crystal, space group, case, theory, remark, result
Ni₆Sc₂B, "Fm3̄m, #225", [110] axis strained uniaxially by +1.6%, PET-OMat-S (machine-learned potential), -, strain energy 0.940 meV per atom; uniaxial stress (tension positive) 1.504 GPa
La2NiGa10, I4/mmm, "+3% biaxial strain in the (100) plane, other dimensions held", PBEsol, doubtful, strain energy 15.92 meV per atom
Al₃BAs₃Sb, "Amm2, #38", [001] axis strained uniaxially by -1%, r²SCAN, -, strain energy 0.659 meV per atom; uniaxial stress (tension positive) -0.952 GPa
NiCo₂Fe₅, "Cmm2, #35", +2% axial strain along [100] at fixed cross-section, EAM (force field), -, strain energy 2.875 meV per atom; uniaxial stress (tension positive) 3.985 GPa
Ti₃Te₄, "R3̄, #148", (0001)-plane biaxial strain: +2%, HISS+SOC, -, strain energy 3.201 meV per atom; mean in-plane stress σ∥ (positive = tensile) 0.940 GPa
Sn₂Te₃, "R3̄m, #166", "+3.6% biaxial strain in (0001), no Poisson relaxation", r2SCAN+rVV10, doubtful, strain energy 20.80 meV per atom
GaAlTe₂, "P4/nmm, #129", (001)-plane biaxial strain: -1%, PBEsol, -, strain energy 2.240 meV per atom; mean in-plane stress σ∥ (positive = tensile) -1.480 GPa
Hg₃MgS₄, "R3m, #160", "+4.5% biaxial strain in (112̄0), no Poisson relaxation", GAM, -, strain energy 30.67 meV per atom; mean in-plane stress σ∥ (positive = tensile) 3.828 GPa
C₆H₁₁NO₂, "P1̄, #2", [010] axis strained uniaxially by +1%, r2SCAN+D3(BJ), -, strain energy 0.089 meV per atom
FeCuBa₂O₃S, "P4/nmm, #129", (100)-plane biaxial strain: -1.2%, MACE-MPA-0 (machine-learned potential), -, strain energy 1.936 meV per atom; mean in-plane stress σ∥ (positive = tensile) -1.568 GPa
LuAu2, P6/mmm, +3.6% uniaxial strain along [0001], vdW-DF-cx, doubtful, strain energy 10.14 meV per atom
Ga₂Zn₃Se₆, "R3, #146", (101̄0)-plane biaxial strain: +1%, PET-MAD-S 1.6 (machine-learned potential), -, strain energy 1.346 meV per atom; mean in-plane stress σ∥ (positive = tensile) 0.909 GPa